Simulation summary

Task: estimate the DD-PBE0 on HSE06 geometries result for the Hf_Al–Hf_Al pair in wurtzite AlN (charge +1, spin 1/2, about Cs symmetry, nucleus: N with 2 Al at 1.85 to 1.87 Å and 2 Hf at 2.05 Å, 2.05 Å from the atom with the most spin).
Answer: ¹⁴N isotropic hyperfine coupling constant 0.84 MHz, ¹⁴N dipolar HFCC A_dip (A∥ = A_iso + 2A_dip) 2.55 MHz, e²Qq/h (¹⁴N) 0.92 MHz and net unpaired spin inside the atomic Voronoi polyhedron 0.069 electrons

Q: What does DFT-HSE06 give for the Cd_Ga–Fe_Ga pair in hexagonal GaN (charge 0, spin 2, about C1 symmetry, nucleus: N with 3 Ga at 1.95 to 1.97 Å and 1 Fe at 1.96 Å, 1.96 Å from the atom with the most spin)?
A: The ¹⁴N isotropic hyperfine coupling constant is 7.05 MHz, the ¹⁴N dipolar HFCC A_dip (A∥ = A_iso + 2A_dip) is 1.40 MHz, the e²Qq/h (¹⁴N) is -0.70 MHz, the ηQ is 0.43, the net unpaired spin inside the atomic Voronoi polyhedron is 0.165 electrons and the site-projected net spin of s character (PAW sphere) is 0.011 electrons.

Q: What does r2SCAN on HSE06 geometries give for Ti on B's site in BN (F-43m) (charge -1, spin 1, about Td symmetry, nucleus: N with 4 B at 1.56 to 1.59 Å, 3.0 Å from the atom with the most spin, mean of 12 alike) (remark: in a test radical the isotropic part was over 25% off the all-electron value)?
A: The ¹⁴N isotropic hyperfine coupling constant is 0.57 MHz and the ¹⁴N dipolar HFCC A_dip (A∥ = A_iso + 2A_dip) is 0.19 MHz.

Q: What does DFT-HSE06 give for the B_Si–Hf_Si pair in β-N4Si3 (charge 0, spin 1/2, about Cs symmetry, nucleus: N with 1 B at 1.56 Å and 2 Si at 1.73 to 1.74 Å, 2.5 Å from the atom with the most spin, mean of 2 alike)?
A: The ¹⁴N isotropic hyperfine coupling constant is 4.84 MHz, the ¹⁴N dipolar HFCC A_dip (A∥ = A_iso + 2A_dip) is 2.68 MHz, the e²Qq/h (¹⁴N) is -2.45 MHz, the ηQ is 0.38, the net unpaired spin inside the atomic Voronoi polyhedron is 0.045 electrons and the site-projected net spin of s character (PAW sphere) is 0.002 electrons.